Computed values

rev-vdW-DF2 with HSE06 band edges run on ordered In₀.₂₅Al₀.₇₅P (space group No. 215), indium-site tin (SnIn), ordered alloy, chemical potentials referenced to the elemental phases (remark: not checked against measurements) finished: E_form (EF at midgap) = 0.42 eV, equilibrium charge state for a mid-gap Fermi level = 1 e
r²SCAN run on TiTaN₂ (space group No. 141), rhenium in an interstitial position (Reᵢ), chemically ordered alloy (remark: not checked against measurements) finished: E_sol(Re) vs. bulk Re = 8.64 eV
transition-state theory on r2SCAN+rVV10 run on amorphous-state AlOF, ligand transfer F* + B(CH3)3 → CH3* + BF(CH3)2, which hands CH3 to a top Al atom (originally bonded to 4 F and 2 O), 1.39 nm² surface cell (remark: this method missed its lab check on barriers; one site of one small amorphous model; the starting site has a lower form) finished: log10 of the first-order rate constant in s⁻¹ for reaction of the adsorbed reactant at 150 °C = -5.5, log10 of the first-order rate constant in s⁻¹ for reaction of the adsorbed reactant at 250 °C = -2.2, log10 of the first-order rate constant in s⁻¹ for reaction of the adsorbed reactant at 350 °C = 0.1
transition-state theory on HSE06-D3(BJ)//r2SCAN+rVV10 run on hydroxylated α-cristobalite SiO₂(101) with 4.9 single silanols per nm², reaction O-SiH2Me* + O3 → O-SiHMe(OOOH)* (oxidant's insertion; following O-H* + SiH3Me → O-SiH2Me* + H2; the grafted Si is bonded to one O of the surface), 1.63 nm² surface cell (remark: not checked against measurements; one determinant describes ozone poorly) finished: log₁₀ of the rate of crossing the barrier from the gas, per free site, in s⁻¹, at p = 1 Torr and T = 100 °C = 0.5, log₁₀ of the rate of crossing the barrier from the gas, per free site, in s⁻¹, at p = 1 Torr and T = 200 °C = 0.7, log₁₀ of the rate of crossing the barrier from the gas, per free site, in s⁻¹, at p = 1 Torr and T = 300 °C = 0.8, log₁₀ of the rate of crossing the barrier from the gas, per free site, in s⁻¹, at p = 1 Torr and T = 400 °C = 0.9, log₁₀ of the first-order rate constant for reaction from the adsorbed state, in s⁻¹, at 100 °C = 7.7, log₁₀ of the first-order rate constant for reaction from the adsorbed state, in s⁻¹, at 200 °C = 8.4
r²SCAN run on Si-site vacancy in the interface region of Al₂O₃ on a 4H-SiC(0001) substrate, 4H-SiC(0001̄)/Al₂O₃, C face, interface 2, 4.0 Å inside the SiC, site coordination 4 C (remark: one site in one model; the defect moves or rebonds away from this site; includes a wider rearrangement of the stack; involves a charge that breaks a bond of the interface's own; the same calculation in HSE06 missed its lab check) finished: U_eff (q = +1) = 0.30 eV
r2SCAN ΔSCF on r2SCAN+rVV10 geometries run on pristine TiN(100), C atom (in C3H8N; bonded to 3 H and C) of the adsorbed product of the step Zr(NEtMe)4 → Zr(NEtMe)3* + NEtMe*, coverage 0.86 × 10¹⁴ cm⁻² (remark: its lab check passed, but had no case like this; the product may have lower forms; the hole is probably overscreened in this small cell) finished: EB(C 1s) (EF = 0, calibrated to one experimental line) = 285.90 eV
HISS run on 4H-silicon carbide, magnesium-silicon pair (MgSi–SiC), on the quasi-cubic site of C and the quasi-cubic site of Si, net spin 0 μB at charge 0 and 1 μB at charge -1 (remark: such barriers missed their lab check, and real ones can be far lower) finished: electron capture barrier Eb (classical, CCD, initial charge state q = 0) = 1.66 eV, Marcus activation energy for electron capture by the defect in charge state 0 = 1.71 eV, classical thermal barrier for hole capture from the 1D configuration-coordinate model, starting charge state -1 = 1.49 eV, activation barrier for capture of a hole at charge -1, Marcus model = 0.94 eV
r²SCAN run on F-modified Mo(100) (7.6 F nm⁻² added to the bare surface), recoil ejection of MoF from the surface, kick along the outward normal to the group MoF as a whole with ligands that it shared with its neighbours, which has 8 Mo-Mo and 1 F-Mo bonds to the surface and whose Mo lies 1.60 Å below the highest atom, 0.79 nm² cell at 0 K finished: mean length of the Mo-Mo bonds anchoring it to the surface, before the kick = 2.88 Å, interatomic distance in the F–Mo bond to the surface before momentum transfer = 2.18 Å, r(Mo–F) within the group, before the kick = 2.07 Å, net charge of the group from Bader analysis before the impulse = -0.37 e, Bader charge on the kicked Mo atom before the kick = 0.30 e, pre-recoil average Bader net charge of the molybdenum atoms bonded to it = 0.19 e
a mean-field microkinetic model on optB88-vdW//rev-vdW-DF2 (worse than guessing on published processes) run on three-step Rh(EtCp)(chd)/O₃/H₂ thermal ALD process for Rh on Rh(100), doses: 10 Pa for 2 s then 100 Pa for 10 s then 100 Pa for 10 s, with 5 s purges, chd: 1,3-cyclohexadiene (remark: this model missed its lab check; the model has no sink for the precursor's carbon, so any that stays limits growth; no sign that the precursor is stable; saturation is unsure, as dense layers rebuild the surface) finished: upper bound of the ALD temperature window, 50–400 °C scan = 400 °C
r2SCAN ΔSCF run on non-crystalline In-Ga oxide of metal composition In:Ga = 3:1, O atom (of those within 4 Å) whose 1s level changes most at an O vacancy holding one H (charge +1) (remark: not checked against measurements; a learned potential made the glass; without the cell's charged background, about 0.2 eV higher per unit of positive charge; some sites aren't minima in HSE06; some sites include a lasting rearrangement of the glass) finished: O 1s ⟨ΔEb⟩ over the 7 sites with bonds to 4 In (zero at the mean O binding energy of the film without defects) = 0.08 eV
B2GP-PLYP-D3(BJ)//ωB97X-D3(BJ) run on gaseous Cr(C2H4)(CO)4, name: tetracarbonyl(ethylene)chromium (remark: not checked against measurements; the double hybrid and the other functionals disagree; a ground state's spin is unsure; spin-contaminated; this method's vertical and adiabatic electronic energies are in an impossible order, so at least one is poor) finished: adiabatic IP = 8.85 eV
LC-ωPBE-D3(BJ)/SMD//B3LYP-D4 run on cleavage of the Si–O bond in the cluster model Si(NH₂)(OH)₂–OSiH₃ of silicon oxynitride by HF₂⁻ and NH₄⁺ in water, associative reaction path, 1 M etchant as a preformed complex, 3 added explicit waters (remark: this method missed its lab check; probably overstates the barrier, as another protonated group would leave first; a lower path may exist) finished: Gibbs free energy barrier at 25 °C (largest rise from the reactants or any preceding minimum) = 62.5 kJ/mol, common logarithm of the transition-state theory (TST) rate per bond per second with 1 molar pre-associated etchant at 25 °C = 1.8
LC-ωPBE-D3(BJ)/SMD//B3LYP-D4 run on aqueous oxidation of the Si-P bond of Si(OH)3-PH2 (a cluster model of phosphorus-doped silicon) by peracetic acid, extra explicit H2O: 3, etchant: 1 mol/L, path: alternative to lowest found, mechanism: multistep oxidation (remark: this method missed its lab check) finished: Gibbs free energy barrier at 25 °C (largest rise from the reactants or any preceding minimum) = 108.7 kJ/mol
harmonic transition-state theory on optB88-vdW//rev-vdW-DF2 run on dissociation step O₂(a) → 2 O(a) over Ir(111) with an adlayer of 7.8 CO per nm², surface cell area 1.03 nm² (remark: the same calculation in rev-vdW-DF2 missed its lab check on clean surfaces' barriers) finished: base-10 logarithm of the forward reaction rate constant in s⁻¹ at 200 °C = 11.7, base-10 logarithm of the forward reaction rate constant in s⁻¹ at 300 °C = 11.9, base-10 logarithm of the forward reaction rate constant in s⁻¹ at 400 °C = 12.1, log10 of the reverse rate constant in s⁻¹ at 300 °C, per site at unit coverages = -6.7
PBEsol + harmonic transition-state theory on rescaled RPBE geometries and vibrations run on cobalt (space group No. 225), bromine diffusing interstitially, ferromagnetic, on the way Br takes a site of Co and pushes that atom out, under 1 bar each of HBr and H2, as if the solution stayed dilute and no compound formed (remark: not checked against measurements; the small cell strains the interstitial, raising its energy; the small cell strains the saddle, raising its energy; one saddle of the network is mostly a move of host atoms, with an assumed prefactor) finished: log10 permeability in atoms/(m·s) at 100 °C = -78.2, log10 permeability in atoms/(m·s) at 400 °C = -35.2, log10 permeability in atoms/(m·s) at 800 °C = -15.2
r2SCAN+rVV10 run on polar Pca2₁ ZrO₂ with cation-site fractions of 6.25% La and 6.25% Nb, uniform switching with polar-spacer interchange, (001) film, ε_biax = -2%, one quasirandom Zr₂₈La₂Nb₂O₆₄ cell (remark: not checked against measurements) finished: transition-state energy for polarization switching, relative to the initial polar state = 30.0 meV per formula unit, end-point energy difference of the switching path (final minus initial) at fixed dopant arrangement = -3.2 meV per formula unit, spontaneous polarization Ps (half the switched charge along c) = 58.0 μC/cm2
HISS run on a-La₂O₃/a-SiO₂ interface with a nearby oxygen vacancy, 0.3 Å into the amorphous SiO2 from interface 1, total charge 0, reaction: the O vacancy + H2 → 2 H on its cations (remark: one path at one site in one model; may include a change elsewhere in the stack; not checked against measurements) finished: IS energy referenced to the separated reactants, neutral site and gas-phase H₂ = 0.48 eV, ETS − E(site⁰) − E(H₂, gas) = 0.56 eV, final-state energy, EFS, with the bare neutral site and H₂ in the gas phase as the energy zero = -0.64 eV
HSE06-D3(BJ) on r2SCAN+rVV10 geometries run on an antiparallel bilayer of GaSe-type AlSe on HfSe2 in AbC BaaB stacking, sites lettered from the bottom, anions in capitals, strained to a common lattice (remark: not checked against measurements) finished: out-of-plane potential difference (top minus bottom, in vacuum) = -12.0 mV
r2SCAN+rVV10//rev-vdW-DF2 run on H₂O adsorbed on a MnP-type RhSi(011) slab (axes b < a < c), Si-terminated and precovered with 12.6 Si per nm², surface cell area 1.58 nm² (remark: the same calculation in rev-vdW-DF2 missed its lab check on clean surfaces; the surface itself rearranges; the layer rearranges into a higher form than its reference, and a lower one may exist; the search may have missed a lower arrangement of the layer) finished: binding energy to the surface (negative if bound) = -0.61 eV, adsorption energy relative to that on the clean surface (positive = destabilized) = 0.16 eV
harmonic transition-state theory on optB88-vdW//rev-vdW-DF2 run on dissociation of adsorbed HCl into Cl and H on the mixed Al/Rh-terminated (110) surface of RhAl at an O precoverage of 8.9 per nm², surface cell area 1.01 nm² (remark: the same calculation in rev-vdW-DF2 missed its lab check on clean surfaces' barriers; the saddle has no imaginary mode on a rigid slab; the surface itself rearranges; may include a further rebuilding of the surface; any barrier to entering the layer is left out) finished: log10 of the reactive sticking probability at 300 °C, assuming no blocking by the layer = -0.1
PBEsol ΔSCF on r2SCAN+rVV10 geometries run on H_fcc/Ru(0001) at θ_H = 1, C atom (bonded to 3 H and C; one of 2 alike) of intact adsorbed SiH3(NEt2), coverage 0.99 × 10¹⁴ cm⁻² (remark: its lab check passed, but had no case like this; the hole is probably overscreened in this small cell) finished: EB(C 1s) (EF = 0, calibrated to one experimental line) = 284.82 eV
HSE run on H added to a Ga vacancy near the interface of amorphous HfO₂ on amorphous InGaZnO₄, 1.0 Å deep in a-InGaZnO₄, measured from interface 1 (remark: one site in one model; this method missed its lab check) finished: isotropic HFCC (17O) of the atom with the largest spin population, charge state +3 = -52.4 MHz
r²SCAN run on zirconium disilicide (space group No. 63), copper diffusion via vacancies, on Si's site, paired with a Si vacancy, axes c < a < b (remark: this method missed its lab check) finished: Q at fixed vacancy concentration = 1.47 eV
B2GP-PLYP-D3(BJ)//ωB97X-D3(BJ) run on the gas-phase ion-pair formation e⁻ + NbCl5(PMe3) → NbCl5⁻ + PMe3⁺ + e⁻ (remark: not checked against measurements) finished: thermochemical threshold Eth(0 K) = 6.10 eV
BEEF-vdW on rev-vdW-DF2 geometries run on bare Ta(110), ordered monolayer of the sulfonic acid C4H10O3S (R-SO3H → RSO3* + ½ H2, R = butyl), 3.72 molecules per nm², 2 per cell (remark: not checked against measurements) finished: energy change per molecule on reaction of the gas with the uncoated surface (negative if energy is released) = -2.37 eV, work function of the bare surface = 5.01 eV
r²SCAN run on titanium monocarbide (space group No. 225), helium in an interstitial position (Heᵢ), competing low-energy geometry, He_C plus the kicked-out C in an off-lattice position, He coordination: 6 Ti + 4 C, d(He–nearest ideal C site) = 0.43 Å (remark: rough, from a coarse k-mesh) finished: relaxation volume ΔV_rel = 9.2 Å³
r2SCAN+rVV10 run on Ti monomer at a close-packed step on W(110) (remark: the slab's magnetism may be an artefact) finished: minimum W distance at the step's foot = 2.56 Å, qB at the foot of the step = 0.97 e, Hirshfeld local magnetic moment magnitude at the bottom of the step = 0.82 μB
DD-RSH-CAM run on Si2CN4 (space group Aea2), Fe on C's site finished: nearest-neighbor Fe-N distance (charge state +2) = 1.76 Å, magnitude of the Fe displacement from its lattice site for defect charge +2 = 1.26 Å, nearest-neighbor Fe-N distance (charge state +1) = 1.77 Å, magnitude of the Fe displacement from its lattice site for defect charge +1 = 1.10 Å, nearest-neighbor Fe-N distance (charge state 0) = 1.72 Å, magnitude of the Fe displacement from its lattice site for defect charge 0 = 1.07 Å
r2SCAN on PBEsol geometries run on Co2Si (space group Pnma), randomly placed Co atoms on Si sites, 3.1 per 100 lattice sites, or 9% of the Si sites, begun with parallel moments (remark: any ferromagnetism of this host is weak, and may not be real; this functional tends to overestimate metals' moments) finished: mean absolute value of the on-site magnetic moments mi = 0.70 μB, highest absolute value of the atom-resolved magnetic moments mi = 2.04 μB
rev-vdW-DF2 run on clean tetragonal W₂N(001) with the β-Mo₂N structure, ordered monolayer of the amine C4H11N (R-NH2 → RNH2*, R = butyl), coverage 3.64 molecules nm⁻², 2 per surface cell (remark: this kind of calculation missed its lab check; such tilts were far too large) finished: average cant angle of the tails, measured from the surface normal = 50.5 degrees
r2SCAN+rVV10 run on LaF₃(0001), ligand transfer F* + Ga(CH3)3 → CH3* + GaF(CH3)2, which hands CH3 to a top La atom (originally bonded to 9 F), 1.33 nm² surface cell finished: ZPE correction to Ea (from the adsorbed state) = -0.02 eV, ΔZPE of the transition state relative to the separated reactants = 0.04 eV, ZPE contribution to the adsorption energy of the unreacted adsorbed state = 0.06 eV
r2SCAN+rVV10 run on Al₂SiO₅ with an amorphous structure, one H2O molecule, at one cell's bottleneck, in a ring of 5 Al, 3 Si and 8 O atoms, centred 1.45 Å from the nearest atom of the undisturbed glass, closest contact H to O 1.65 Å (remark: not checked against measurements; a learned potential made the glass; bonds of the glass change; for the intact gas, which may also react with the glass; one of the path's saddles is unconfirmed, so the barrier may be too low; a lower path may be missing) finished: bottleneck energy of the easiest permeation path through the glass, relative to the permeant in vacuum = 0.81 eV, overall diffusion barrier along the optimal minimum-energy path (MEP) through the glass, referenced to the lowest-energy site = 2.07 eV, ΔZPE (permeation barrier) = 0.12 eV